Simulation summary

SrBi2ZrO6 (R3); HSE06 hybrid DFT; calculated width of the largest electronic gap close to EF: 4.323 eV; calculated electronic gap between occupied and empty levels: 4.323 eV
Co3PdNi (Cmcm); PBEsol+DMFT; maximum dynamically screened moment of a d shell in the paramagnetic state: 1.128 μB; maximum instantaneous local moment of a d shell: 1.714 μB; quasiparticle mass enhancement: 2.455
SrTa4O11 (P6322), Ta-site Pd (Pd_Ta) (site 1 of 2), substitution level 1/8; HSE06 hybrid DFT; calculated width of the largest electronic gap close to EF: 2.139 eV; calculated electronic gap between occupied and empty levels: 0.666 eV; net spin magnetic moment per cell: 1 μB; maximum local spin moment: 0.302 μB
Ru3Rh2CoAl6 (C2/m), Pt substituting for Ru (site 1 of 2), 1 in 6; HSE06 hybrid DFT; electronic density of states near the Fermi level (within about 0.4 eV): 0.170 states/eV per atom